| formula | symmetry | case | functional | computed minimum direct energy gap [eV] |
|---|---|---|---|---|
| ordered Cd0.5Hg0.5S | Cm | uniaxial [100] strain of +1% | GLLB-SC | 1.076 |